CuHg2InSe4 (I-42m) by the study of doping limits (r²SCAN, against HSE06's band edges) → p-type doping limit above the valence-band top 0.26 eV, n-type doping limit below the conduction-band bottom -0.577 eV
AgInS<sub>2</sub> (silver indium sulfide) (Pna2<sub>1</sub>), P interstitial defect (P<sub>i</sub>) by the study of a defect (r²SCAN, against HSE06's band edges) → defect's formation energy in mid-gap, under the growth that favours it 2.07 eV, interstitial's formation energy in mid-gap, from its element 2.02 eV
La5Th3N8 (R-3m) by r2SCAN → shear modulus 78 GPa, Young's modulus 199 GPa
FeMgO<sub>12</sub>P<sub>3</sub>Ti (R3c) by r²SCAN+U → shear modulus 65 GPa, Young's modulus 168 GPa
intermetallic EuIrGa<sub>3</sub> (Pm-3m), H interstitial defect (H<sub>i</sub>) by r2SCAN → binding energy of one added H atom -0.01 eV, volume that one added H atom takes up 1.4 Å³, change of the cell's net moment with one H atom added 0.09 μB
CuCd<sub>2</sub>AlTe<sub>4</sub> (copper cadmium aluminum telluride) (I-42m) by an optimally tuned hybrid (PBE-based, with a spin-orbit correction) → calculated excess of the least direct gap over the band gap, by the optimally tuned hybrid 0.00 eV
intermetallic LaRh<sub>3</sub> (P6<sub>3</sub>/mmc), (0001) face by r2SCAN → surface energy 1.50 J/m²
RbHoO2 (R-3m) by r2SCAN (remark: 4f levels left out) → calculated band gap 4.11 eV
Cs<sub>3</sub>In<sub>2</sub>I<sub>7</sub> (cesium indium iodide) (I4/mmm) by r²SCAN+rVV10 → magnetic moment 0.00 μB per atom
SnGeO3 (R-3), (0001) surface by the study of adsorption in HSE06+D4 (starting from r²SCAN+rVV10's structures) → adsorption energy of CO by HSE06+D4 -0.13 eV
C15 ZrMo2 (Fd-3m), (210) surface, slab: large by RPBE → adsorption energy of CO by RPBE -2.47 eV
Ga<sub>2</sub>O<sub>7</sub>Si<sub>2</sub> (C2/m), (110) face by r2SCAN → surface energy 0.67 J/m²
Ga<sub>2</sub>AlN<sub>3</sub> (gallium aluminum nitride) (Imm2) by r²SCAN+rVV10 → magnetic moment 0.00 μB per atom
LuScO<sub>2</sub> (lutetium scandium oxide) (R-3m), (11-23) face by r²SCAN+rVV10 → surface energy 1.43 J/m²
Cu<sub>15</sub>Te<sub>8</sub> (copper telluride) (P3m1) by r²SCAN+rVV10 → formation energy -0.05 eV per atom
Al<sub>2</sub>O<sub>4</sub>Zn spinel, (100) face by r²SCAN+rVV10 → semilocal electron affinity 1.78 eV, semilocal ionisation energy 6.55 eV
Li<sub>2</sub>TiN<sub>2</sub> (lithium titanium nitride) (P-3m1) by HSE06 → calculated band gap 1.90 eV
wurtzite CdTe (P63mc), Ag on Cd's site by r²SCAN+rVV10, against HSE06's band edges → defect's deepest level, from the nearer band edge 0.16 eV, Ag's acceptor level above the valence-band top 0.16 eV
LaIrO<sub>3</sub> (lanthanum iridium oxide) (Pnma) by r2SCAN → density 9.89 g/cm³, energy above competing phases 75 meV/atom, cohesive energy 6.15 eV/atom
kesterite-type Cu<sub>2</sub>HgSe<sub>4</sub>Sn, face: (0 0 1) by r²SCAN+rVV10 → mean surface energy of the equilibrium shape 0.51 J/m², share of the equilibrium shape on its main form of face 39 %, flatness of the equilibrium shape 1, elongation of the equilibrium shape 1.05, sphericity of the equilibrium shape 0.96, formation energy of a 5 nm particle -0.219 eV per atom
In3AlP4 (P-43m) by r²SCAN+rVV10 → shear modulus 37 GPa, Young's modulus 96 GPa
Sc<sub>7</sub>Si<sub>2</sub>Te<sub>2</sub> (Imm2) by r²SCAN+rVV10 → formation energy -0.89 eV per atom
La<sub>4</sub>Bi<sub>2</sub>O (lanthanum bismuth oxide) (I4/mmm) by r²SCAN+rVV10 → bulk modulus 65 GPa
RbCuZrSe<sub>3</sub> (rubidium copper zirconium selenide) (Cmcm) by r²SCAN+rVV10 → volume 25.0 Å³ per atom